4H-SiC, Cu(Si), 4H structure, defects on Si(h) at 1 × 10²⁰ cm⁻³, charge -2, 1 unpaired spin, phonon scattering by carriers excluded, 300 K, BTE-RTA by PBEsol (partly with r2SCAN force constants) + T-matrix and Boltzmann transport (remark: the same calculation in r2SCAN missed its lab check on dopants that give free carriers; the defect's scattering is probably a little low; leaves out scattering by the defect's spin or reorientation; rough, as its electronic state depends on the k-points; sensitive to a small gap between the defect's levels) → phonon frequency at 50% cumulative lattice thermal conductivity 2.3 THz, phonon mean free path at 50% cumulative thermal conductivity 1300 nm